First-principles data

PBEsol gives ordered BaZr₀.₅Ti₀.₅O₃ in P4/mmm ([110] axis strained uniaxially by -0.8%) an E_strained − E_unstrained of 0.779 meV atom⁻¹ and an axial stress under uniaxial loading (tensile positive) of -2.083 GPa.
bond-order (force field) predicts that Cd3SeTe2 in P3m1 (+1% uniaxial strain along [1-100], other dimensions held) has an E_strained − E_unstrained of 0.659 meV atom⁻¹ and an axial stress under uniaxial loading (tensile positive) of 0.665 GPa.
r2SCAN gives ordered Sn₀.₅Ge₁.₅SiN₄ in Pm ((001) in-plane biaxial strain of +3.6%) an E_strained − E_unstrained of 25.64 meV atom⁻¹ and a mean in-plane stress σ∥ (positive = tensile) of 9.204 GPa.
PET-OMat-S (machine-learned potential) predicts that Yb2RbTlS2Se2 in R3m (-2.4% biaxial strain in the (0001) plane) has an E_strained − E_unstrained of 9.086 meV atom⁻¹ and a mean in-plane stress σ∥ (positive = tensile) of -2.226 GPa.
PET-OMAD-S (machine-learned potential) gives InAl₂Sb₃ in P3m1 ([11̄00] axis strained uniaxially by +1.5%) an E_strained − E_unstrained of 1.482 meV atom⁻¹ and an axial stress under uniaxial loading (tensile positive) of 0.994 GPa.
PET-MAD-S 1.6 (machine-learned potential) gives ordered PbSe₀.₂₅Te₀.₇₅ in R3̄m ([112̄0] axis strained uniaxially by -1.5%) an E_strained − E_unstrained of 0.903 meV atom⁻¹ and an axial stress under uniaxial loading (tensile positive) of -0.557 GPa.
SevenNet-l3i5 (machine-learned potential) predicts that a sheet of MoS2 (+0.5% uniaxial strain in its plane, at right angles to a shortest lattice vector) has an E_strained − E_unstrained of 0.207 meV atom⁻¹ and an in-plane uniaxial stress (+ tensile, − compressive) of 0.459 N/m.
PBEsol gives ordered Ge₀.₅Si₀.₅S₂ in I4̄ ((001) in-plane biaxial strain of +1%) an E_strained − E_unstrained of 0.177 meV atom⁻¹ and a mean in-plane stress σ∥ (positive = tensile) of 0.188 GPa.
MACE-MPA-0 (machine-learned potential) predicts that TaVO₅ in Pmm2 (+1.5% shear, axes [010] and [001]) has an E_strained − E_unstrained of 0.523 meV atom⁻¹ and a shearing stress (τ) of 0.831 GPa.
PET-OMAD-S (machine-learned potential) predicts that AgCuAs₂S₂ in Pmn2₁ ([100] axis strained uniaxially by -0.5%) has an E_strained − E_unstrained of 0.083 meV atom⁻¹ and an axial stress under uniaxial loading (tensile positive) of -0.259 GPa.
PBEsol gives ordered AgTa₀.₅Nb₀.₅O₃ in R3 ((0001) in-plane biaxial strain of -1.5%) an E_strained − E_unstrained of 4.351 meV atom⁻¹ and a mean in-plane stress σ∥ (positive = tensile) of -3.820 GPa.
PBE gives ordered RuGe₀.₇₅Si₀.₂₅ in R3 ((0001) in-plane biaxial strain of -2%) an E_strained − E_unstrained of 14.35 meV atom⁻¹ and a mean in-plane stress σ∥ (positive = tensile) of -8.125 GPa.
PET-MAD-S 1.6 (machine-learned potential) predicts that TiPdSi₂ in Pmc2₁ ((010) in-plane biaxial strain of +1%) has an E_strained − E_unstrained of 1.183 meV atom⁻¹ and a mean in-plane stress σ∥ (positive = tensile) of 1.321 GPa.
MACE-MPA-0 (machine-learned potential) gives ordered Ge₀.₅Si₀.₅O₂ in Cmmm (+3% [100] uniaxial strain, lateral dimensions fixed) an E_strained − E_unstrained of 11.96 meV atom⁻¹ and an axial stress under uniaxial loading (tensile positive) of 13.86 GPa.
MACE-MPA-0 (machine-learned potential) gives ordered Sn₀.₅Ge₀.₂₅Si₀.₂₅O₂ in P2/m ((001) in-plane biaxial strain of -2%) an E_strained − E_unstrained of 8.507 meV atom⁻¹ and a mean in-plane stress σ∥ (positive = tensile) of -6.411 GPa.
PET-MAD-S 1.6 (machine-learned potential) gives ordered W₀.₇₅Mo₀.₂₅O₃ in Amm2 ([010] axis strained uniaxially by +1.2%) an E_strained − E_unstrained of 1.282 meV atom⁻¹ and an axial stress under uniaxial loading (tensile positive) of 2.452 GPa.